Task: estimate the HSE06 on r2SCAN geometries result for an O atom (bonded to 2 In and 2 Zn; to 2 In and 1 Zn without the defect; 3.80 Å from the defect) at an O vacancy (charge 0; the missing O was bonded to 2 In, 1 Ga and 1 Zn; nearest metals In at 1.7 Å, Ga at 1.8 Å, In at 2.7 Å, Zn at 2.7 Å and Ga at 3.6 Å) in amorphous In-Ga-Zn oxide (In:Ga:Zn = 3:1:2) (remark: such values missed their lab check; a learned potential made the glass).
Answer: nuclear quadrupole coupling constant C_Q of ¹⁷O -3.55 MHz

Q: What does HSE06 hybrid DFT give for an In vacancy in the interface region of Al2O3 on In-terminated InP(001) (depth 6.5 Å into InP from interface 1 (top cation-terminated InP(001)/Al2O3 interface), bonded to 4 P) (remark: one site in one model; a metastable level; the defect moves or rebonds away from this site; this method missed its lab check; includes rebonding)?
A: The vertical trap level above E_V of InP, charge state -2 → -1 is 0.44 eV, the E_rel (q: -2 → -1, after the vertical transition) is 0.53 eV and the mass-weighted structural difference between the equilibrium geometries in charge states -1 and -2 is 16.9 amu^½ Å.

Task: estimate the ωB97M(2) with measured sublimation enthalpies and rev-vdW-DF2's formation energy of the solid result for the reaction Sc(N(CH3)2)3(g) + SiHCl3(g) → ScSi(s) + 14/5 CH3NCH2(g) + 1/5 HCN(g) + 1/2 H2(g) + 1/5 CH4(g) + 3 HCl(g) (remark: the same calculation in ωB97M-V missed its lab check).
Answer: ΔH_rxn(298 K) 4.45 eV

Q: What does HISS give for substitutional carbon on the oxygen site (C_{O}) in hafnium oxide (space group No. 29) (4-fold Hf-coordinated O site, mean distance 2.18 Å, total magnetic moment 0 μB for q = +4 and 1 μB for q = +3, metastable configuration for q = +3) (remark: it has rearranged away from the named sites; such values missed their lab check)?
A: The ΔE_rel at q = +4, initial geometry q = +3 is 1.50 eV, the Huang–Rhys factor S for relaxation in charge state +4 from the geometry of charge state +3 is 70, the effective phonon energy ħΩ in charge state +4, along the +4/+3 configuration coordinate is 18 meV, the ΔE_rel at q = +3, initial geometry q = +4 is 1.39 eV, the Huang–Rhys factor S for relaxation in charge state +3 from the geometry of charge state +4 is 62 and the effective phonon energy ħΩ in charge state +3, along the +4/+3 configuration coordinate is 19 meV.